Computed values

With r²SCAN, we obtain for rhombohedral Ta₄C₃ in R3m a crystal density of 14.67 g cm⁻³, an E_hull (compound itself excluded from the hull) of 59 meV/atom, a cohesive energy of 8.47 eV/atom and a density of states at the Fermi level of 0.19 per eV per atom. With r²SCAN, we obtain for cubic Ga₈Cu₃Pd in Pm-3m a crystal density of 7.30 g cm⁻³, an E_hull (compound itself excluded from the hull) of -2 meV/atom, a cohesive energy of 3.40 eV/atom and a density of states at the Fermi level of 0.29 per eV per atom. With r²SCAN+rVV10, we obtain for tetragonal In₃ScS₆ in I4₁/amd a crystal density of 4.13 g cm⁻³, an E_hull (compound itself excluded from the hull) of 26 meV/atom and a cohesive energy of 4.15 eV/atom. With r²SCAN, we obtain for Li2O in Fm-3m a crystal density of 2.08 g cm⁻³, an E_hull (compound itself excluded from the hull) of -734 meV/atom and a cohesive energy of 3.98 eV/atom. Experiment gives Li2O (Fm-3m) a density of 2.013 g/cm³ (CaF2 type) and a cohesive energy of 4.0355 eV per atom (cubic, 0 K).